Computed values

HSE06 run on KP (P212121) finished: calculated band gap Eg = 1.81 eV
r2SCAN+U run on CoFeVO5 (Pnma) finished: modulus of elasticity in shear = 41 GPa, Young's modulus = 109 GPa
PBEsol+DMFT at 600 K with a fixed double counting, paramagnetic run on ScZr2NbFe8 (P-4m2), double counting: fixed, bands: pbesol, kelvin: 600 finished: calculated paramagnetic-phase band gap from dynamical mean-field theory = 0.0 eV, DMFT mass enhancement 1/Z = 2.12, γ per formula unit (DMFT) = 126.2 mJ/(mol K²), max. long-lived local moment mz (DMFT, PM phase) = 0.94 μB, largest instantaneous local magnetic moment along one axis from DMFT = 2.03 μB
HSE06 with spin-orbit coupling run on Si2BAs (P-42c) finished: calculated band gap Eg = 0.19 eV
r2SCAN run on MgNpRuO6 (P42nm) finished: density = 7.21 g cm⁻³, E_compound − E_competing phases = 35 meV atom⁻¹, cohesion energy = 5.65 eV atom⁻¹
r2SCAN run on GeRuO4 (I41md) finished: magnetization M = 0.00 μ_B/atom
r2SCAN+rVV10 run on Mg3O2(TeO3) (Pmn21) finished: calculated smallest direct gap = 2.61 eV
r2SCAN run on Hf3TaGaSi (C2) finished: formation energy per atom = -0.60 eV atom⁻¹
r2SCAN run on VMnB2 (Amm2) finished: formation energy per atom = -0.64 eV atom⁻¹
r2SCAN+rVV10 run on ScPtGe2As5 (P-1) finished: formation energy per atom = -0.51 eV atom⁻¹
r2SCAN run on Co3NiIr5Pt (Pm) finished: V/N = 13.2 A^3/atom
r2SCAN run on Ti6Ge (C2/m), no spin finished: V/N = 16.6 A^3/atom
r2SCAN+rVV10 run on CuTiS2 (P21/m) finished: V/N = 16.5 A^3/atom
r2SCAN+U run on Cu2V3O6 (P-1) finished: formation energy per atom = -1.93 eV atom⁻¹
r2SCAN run on YCoRu (Imma) finished: calculated band gap Eg = 0.00 eV
a learned potential, on a structure that the potential relaxed and DFT didn't run on YBeVO4 (Cmcm) finished: volume of the MLFF-optimized structure without DFT optimization = 10.19 A^3/atom, formation energy from a machine-learning potential on its own relaxed structure without DFT relaxation = -3.119 eV atom⁻¹, MLIP energy above competing phases (MLIP-relaxed structure, no DFT relaxation) = 161 meV atom⁻¹
r2SCAN+rVV10 run on Y3BiO6 (Cmc21) finished: V/N = 14.3 A^3/atom
r2SCAN run on D019 Fe3Ge (P63/mmc) finished: calculated band gap Eg = 0.00 eV
PBEsol run on Ta4Ir5As5(312) slab (I-4) (remark: may be polar) finished: surface energy σ = 1.95 J m⁻²
r2SCAN run on TaCrC (R-3m) finished: formation energy per atom = -0.28 eV atom⁻¹
r2SCAN+U+rVV10 run on Ca3Cu8O11 (Ama2) finished: formation energy per atom = -1.44 eV atom⁻¹
r2SCAN+rVV10 run on CuPtS2 (P42/m) finished: V/N = 16.7 A^3/atom
r2SCAN+DMFT at 600 K with a fixed double counting, paramagnetic run on Y6MnTe2 (P-62m), double counting: fixed, bands: r2scan, kelvin: 600 finished: calculated paramagnetic-phase band gap from dynamical mean-field theory = 0.0 eV, DMFT mass enhancement 1/Z = 1.42, γ per formula unit (DMFT) = 31.9 mJ/(mol K²), DMFT persistent local moment = 1.57 μB, equal-time local moment from DMFT = 2.61 μB
r2SCAN run on Ta12Mn12C5(011) slab (Imm2) finished: surface energy σ = 2.43 J m⁻²
r2SCAN run on Tb2Er2Fe2NiCuC4 (P-4m2) finished: formation energy per atom = -0.37 eV atom⁻¹
r2SCAN run on Ni5Si11 (Im-3m), no spin finished: density = 4.74 g cm⁻³, cohesion energy = 4.95 eV atom⁻¹, DOS at EF = 0.131 per eV per atom
r2SCAN run on Ti2RuSi (P31m) finished: magnetization M = 0.00 μ_B/atom
HSE06 run on Ge3N4 (Pnma) finished: calculated band gap Eg = 3.05 eV
r2SCAN run on TiRu2O6 (Pbcn) finished: density = 6.15 g cm⁻³, E_compound − E_competing phases = 73 meV atom⁻¹, cohesion energy = 5.64 eV atom⁻¹
r2SCAN+U+rVV10 run on Mn2SnSiO6 (Cmmm) finished: V/N = 11.2 A^3/atom
r2SCAN run on Fe2RhAl3 (C2/m) finished: max. atomic moment = 2.27 μB, μ_0M_s = 0.00 T, Fermi-level spin polarization magnitude = 0.00 %, energy advantage of parallel spin alignment over the best alternative arrangement = -152 meV per magnetic atom
r2SCAN+U run on CaFeScO4 (P21/c) finished: density = 4.33 g cm⁻³, E_compound − E_competing phases = 14 meV atom⁻¹